Computed values

crystal; symmetry; system; functional; result
antifluorite magnesium silicide; -; -2.4% biaxial strain in the (001) plane, other dimensions held; GGA-PBEsol; "⟨dNN⟩ 2.693 Å; minimum first-shell distance around Si 2.693 Å; longest Si bond length in the first coordination shell 2.693 Å"
tetragonal LaC2; I4/mmm; +2% uniaxial strain along [110], other dimensions held; GGA-PBEsol; "⟨dNN⟩ 1.735 Å; minimum first-shell distance around La 2.617 Å; longest La bond length in the first coordination shell 2.880 Å"
AuO2Y; P6_3/mmc, No. 194; on the lattice of ScAuO2; GGA-PBEsol; "⟨dNN⟩ 2.005 Å; ⟨dNN⟩ (Y site, 6-fold coordination) 2.143 Å"
GaBP2; R3m; +4.5% uniaxial strain along [11-20], other dimensions held; GGA-PBEsol; "⟨dNN⟩ 2.074 Å; minimum first-shell distance around B 1.963 Å; longest B bond length in the first coordination shell 2.183 Å"
AlBN2; P-4m2, No. 115; +4.5% shear strain between [001] and [100]; r²SCAN; "⟨dNN⟩ 1.692 Å; minimum first-shell distance around Al 1.818 Å; longest Al bond length in the first coordination shell 1.852 Å"
RbI; Pm-3m; on the lattice of CsI; r²SCAN; "⟨dNN⟩ 3.995 Å; ⟨dNN⟩ (Rb site, 8-fold coordination) 3.995 Å"